Crystal  Space group  Method  Result  expt.
bcc W  -  DFT-PBEsol  single-crystal elastic constant C44 152.1 GPa; Poisson's ratio (Hill) 0.293; longitudinal wave speed c_L in a polycrystal 5.254 km/s; isotropic aggregate V_S 2.844 km/s; Θ_D (elastic) 377.3 K  C44 = 151.4 GPa (cubic, single crystal, 293 K), Poisson's ratio = 0.29 (wire), longitudinal speed of sound = 5.17 km/s, transverse speed of sound = 2.88 km/s, Debye temperature = 312 K (298 K)
trigonal Ga6N5P  P3m1, #156  PET-OMat-S (machine-learned potential)  single-crystal elastic constant C44 73.76 GPa  -